Computed values

CoNi2Au3Sn6(1 0 0) surface (C2/m, #12), 6.3 Å film; r2SCAN meta-GGA; average distance from each atom to its closest neighbor 2.592 Å; slab thickness between the outermost nuclei 5.493 Å; shortest interatomic distance 2.494 Å
ScPd2In7 (I4/mmm, #139); HSE06 hybrid DFT; calculated band gap 0.00 eV
MoSn3S4Te4 (Cm, #8), neutral Mo_i, 24-atom cell, from the pure elements; PET-OMAD-S (machine-learned potential); energy of formation 0.03 eV
La2IrPt3Ga4 (C222, #21), Pb_Ga (site 2 of 3), 1 in 12; PET-OMAD-S (machine-learned potential); ΔE_sub 1.15 eV